DFT results

Compound, System, Functional, Remark, Energy of the heaped or upright form less the flat-lying form [eV]
Ag_6 on clean Si(100)-p(2×2) with buckled dimers, adsorbed without reacting with the surface, DFT-PBEsol, the same calculation in r2SCAN+rVV10 missed its lab check, 0.56
Mo_5 cluster on 1L-MoS2, adsorbed without reacting with the surface, r²SCAN+rVV10, this method missed its lab check; rests on an intact structure that is metastable against reacting with the surface; the flat form isn't level, -1.64
Au cluster with 4 atoms on Rh(111), adsorbed without reacting with the surface, r²SCAN+rVV10, "this method missed its lab check; a larger cell may hold a lower, longer shape; the slab's magnetism may be an artefact", 0.67
Ir_4 cluster on the clean m-HfO2(-111) surface, adsorbed without reacting with the surface, HSE06+D3(BJ)//r²SCAN+rVV10, the same calculation in r2SCAN+rVV10 missed its lab check, -0.48